At the HSE06 level, an O vacancy with added N near the HfO₂/GaN(0001) interface (0.8 Å into amorphous HfO₂ from interface 1 (Ga face, (0001), of GaN)) (remark: one site in one model; this method missed its lab check) shows a one third of the trace of the 14N hyperfine tensor A, atom with the most spin, charge state 0 of 23.8 MHz.
At the r2SCAN+rVV10 level, an O atom (in O3Ru; bonded to Ru, and to P of the surface) of reacted RuO4 (split into O3Ru (on In and P) and O (on In and P)) on bare InP(110) (coverage 0.68 per nm²) (remark: other products may be lower) shows an oxygen–ruthenium bond length of 2.00 Å, an O(adsorbate)-P(surface) bond distance of 1.56 Å and a height above the topmost non-hydrogen atom of the adsorbate-free surface of 1.7 Å.
According to HSE06 ΔSCF on r2SCAN geometries, the Ge_Al–Hf_Al pair in α-Al₂O₃ in #167 (charge 0, atom: Hf with 6 O at 2.04 to 2.12 Å and 1 Ge at 2.56 Å, part of the defect) (remark: such values missed their lab check, which had only other elements; the frozen core may make Hf's shifts 10 to 20% too large) has a Hf 4f binding energy minus that of hafnium substituting for aluminum in charge state +1 of -1.75 eV.
According to LDA, perovskite CaTiO3 with 1 C for Ti in 8 formula units (stress-free, space group P1, pseudocubic axes a ≤ b ≤ c, single domain at 0 K and fixed strain) (remark: the same calculation in r2SCAN+rVV10 missed its lab check; the cell is polar, so this may be a frozen ferroelectric's response; r2SCAN+rVV10 overestimates undoped CaTiO3's permittivity) has a dielectric constant along c between fields of ±1 MV/cm of 79.5, a polarization change ΔP from 0 to 1 MV/cm along the stiffer of the ±c directions of 6.44 μC/cm2, a capacitive energy density on charging to 1 MV/cm along +c or −c, whichever is dielectrically stiffer of 2.95 J/cm³, a P(1 MV/cm) − P(0) along c in the softer sense of 7.46 μC/cm2 and a stored energy density W at E = 1 MV/cm (E ∥ c, softer sense) of 3.38 J/cm³.